Simulation summary

When hexagonal close-packed Pd is calculated with AM05 (remark: doubtful: it includes the strain energy of another functional's geometry), the ΔE vs. BCC is -22.65 meV per atom.
We ran LDA (VWN) on hcp Rb (P63/mmc) (remark: doubtful: it includes the strain energy of another functional's geometry) and found that its ΔE vs. BCC is 4.17 meV per atom.
When face-centered cubic Li is calculated with RPA@r2SCAN (remark: doubtful: it includes the strain energy of another functional's geometry), the ΔE vs. BCC is -9.92 meV per atom.